| crystal | system | theory | remark | result |
|---|---|---|---|---|
| reaction Ru(dmbd)(CO)3* → Ru(CO)3* + dmbd* on Ru(0001) precovered with 1.3 dmbd per nm² | 1.59 nm² cell, dmbd: 2,3-dimethylbutadiene | harmonic transition-state theory on optB88-vdW//rev-vdW-DF2 | the same calculation in rev-vdW-DF2 missed its lab check on clean surfaces' barriers; a ligand is bound by another atom than usual; a lower path may have been missed; only an estimate, as no saddle converged; may be too fast, as any rise to the separated fragments isn't counted | log10 of the forward rate constant in s⁻¹ (200 °C) 3.2; log10 of the forward rate constant in s⁻¹ (300 °C) 5.3; log10 of the forward rate constant in s⁻¹ (400 °C) 6.7 |
| In-Ga-Zn oxide (amorphous, 3:2:1 metal atomic ratio) | Ga atom (bonded to 4 O; 2.84 Å from the defect) at an O vacancy holding two H (charge 0; as two H on metals; the missing O was bonded to 2 In and 1 Zn; nearest metals In at 2.0 Å, Zn at 2.3 Å, In at 2.4 Å, Ga at 2.8 Å and Ga at 3.4 Å) | r²SCAN | not checked against measurements; a learned potential made the glass; with the core hole its sign may differ | initial-state Ga 1s binding-energy shift (relative to its element's mean in the defect-free film) 0.31 eV; initial-state Ga 1s binding-energy shift (relative to the same atom without the defect) 0.15 eV |
| single Au atom on freestanding 1H-WS2 monolayer with an S divacancy formed by removing the top and bottom S atoms of one column | - | rev-vdW-DF2 on r²SCAN+rVV10 geometries | the same calculation in r2SCAN+rVV10 missed its lab check | binding energy (at its deepest site, against the free atom, positive if bound) 2.49 eV; energy relative to the free atom (at the transition state for passing through) 1.65 eV; energy relative to an adatom on the pristine sheet (at its deepest site) -1.67 eV; energy relative to an adatom on the pristine sheet (at the transition state for passing through) 2.47 eV |
| gaseous W(NtBu)2 | name: bis(tert-butylimido)tungsten | ωB97M-V//ωB97X-D3(BJ) | spin-contaminated | ground-state spin multiplicity 1 |
| RhCl(CO)2 + CH3CH(CH3)OH → Rh(CH3CH(CH3)O)(CO)2 + HCl (protonolysis, gas phase) | - | transition-state theory with Eckart tunneling on ωB97M-V//ωB97X-D3(BJ) | this method missed its lab check on rates | log10 of the reaction probability per collision (100 °C, high-pressure limit) -10.1; log10 of the reaction probability per collision (200 °C, high-pressure limit) -9.4; log10 of the reaction probability per collision (300 °C, high-pressure limit) -8.9; log10 of the reaction probability per collision (400 °C, high-pressure limit) -8.6 |
| rutile TiO2 | (110) film strained 50% of the way to the lattice of SnO2, space group Ima2, the ideal rutile cell's axes a ≤ b, single domain at 0 K and fixed strain | r²SCAN+rVV10 with PBEsol's Born charges and ε∞ | this method missed its lab check; the cell is polar, so this may be a frozen ferroelectric's response; undoped rutile TiO2 comes out much too soft | permittivity between fields of ±1 MV/cm (normal to the film) 117; polarization induced by 1 MV/cm (normal to the film) 10.28 μC/cm²; energy density stored at 1 MV/cm (normal to the film) 5.54 J/cm³ |
| pristine TiN(100) | reaction Hf(NMe2)4 → Hf(NMe2)3* + NMe2* (Hf(NMe2)4 = tetrakis(dimethylamido)hafnium), 1.16 nm² surface unit cell | r²SCAN+rVV10 | this method missed its lab check on barriers; crowded by its periodic images | activation barrier (from the adsorbed state) 1.27 eV; transition-state energy (relative to the separated reactants) -1.76 eV |
| wz-GaN with a cation-site In concentration of 33.3% | (0001) film, in-plane biaxial strain -1%, a single quasi-random Ga32In16N48 configuration, best (lowest) unconstrained path found for reversing P in 48 f.u. | HSE06 on r²SCAN+rVV10 geometries | - | theoretical band gap (at the transition state) 2.15 eV |
| gaseous WO2(OMe) | name: methoxodioxotungsten | ωB97X-D3(BJ) | - | zero-point energy 1.304 eV; lowest harmonic wavenumber 42 cm-1; highest harmonic wavenumber 3151 cm-1 |
| a free-standing (0001) film of 6 cation layers cut from wurtzite (P63mc) AlN | 2×2 cell, with 3 × (NH2⁻ added on the positive face and H⁺ added on the negative face) per 33 Å² cell | r²SCAN+rVV10 | not checked against measurements | mean bond length of N bound to 4 cations (at the polarization's positive face) 1.90 Å; mean Bader charge of N bound to 4 cations (at the polarization's positive face) -2.40 e; mean bond length of NH2 bound to 1 cation (at the polarization's positive face) 1.84 Å; mean Bader charge of NH2 bound to 1 cation (at the polarization's positive face) -0.81 e; mean bond length of NH2 bound to 2 cations (at the polarization's positive face) 2.04 Å; mean Bader charge of NH2 bound to 2 cations (at the polarization's positive face) -0.83 e |
| reaction cyclo[CCHCHCHCH]* → CHCHCHCHC* on Si-terminated TiSi(210) (axes b < c < a) | - | optB88-vdW//rev-vdW-DF2 | the same calculation in rev-vdW-DF2 missed its lab check; a much lower path may exist | activation barrier from the adsorbed reactant 1.73 eV |
| bare W(110) surface | reaction AcOH → OAc* + H* (by O-H scission; AcOH = acetic acid), 1.13 nm² surface unit cell | r²SCAN+rVV10 | - | Bader charge of the reacting H atom at the transition state 0.10 e |
| [VO(C2H5NO2)(OH)2(H2O)2]⁺ in aqueous solution | octahedral, singlet, ligand bound by 1 carboxyl O, protonated at amine N; ligand, in any protonation state: glycinate | B3LYP-D4/C-PCM with 12 explicit outer waters | - | mean bond length from V to the ligand's carboxyl O 2.005 Å; mean bond length from V to oxo 1.571 Å; mean bond length from V to hydroxide 1.808 Å; mean bond length from V to water 2.228 Å; number of hydrogen bonds donated to the outer waters 7; number of hydrogen bonds accepted from the outer waters 4 |
| wurtzite GaN | lithium replacing gallium, charge state -2 | PBEsol | - | on-site force constant of Li (softest direction) 5.4 eV/Å²; on-site force constant of Li (intermediate direction) 5.9 eV/Å²; on-site force constant of Li (stiffest direction) 5.9 eV/Å² |
| CHCHCHCHCC_ads on molybdenum (111) | - | RPBE//rev-vdW-DF2 | the same calculation in rev-vdW-DF2 missed its lab check | formation energy (against CH4(g) and H2(g)) 6.84 eV |
| hydroxylated (001) surface of monoclinic HfO2, bearing 7.6 bridging OH groups per square nanometre | reaction O-Hf(C5H5)(NMe2)2* + H2O → O-Hf(C5H5)(NMe2)(OH)* + HNMe2 (co-reactant's ligand exchange; following O-H* + HfCp(NMe2)3 → O-Hf(C5H5)(NMe2)2* + HNMe2; the grafted Hf is bonded to two O and one OH of the surface), surface cell area 1.06 nm² | RPBE//r²SCAN+rVV10 | r2SCAN+rVV10 missed its lab check on barriers; a higher saddle may lie on the way; the barrier may be largely the molecule's release from another site | activation barrier (from the adsorbed state) 0.93 eV; transition-state energy (relative to the separated reactants) 0.73 eV; reverse barrier (from the adsorbed products) 1.30 eV; overall barrier (largest rise from any state to a later one, desorption included) 0.93 eV |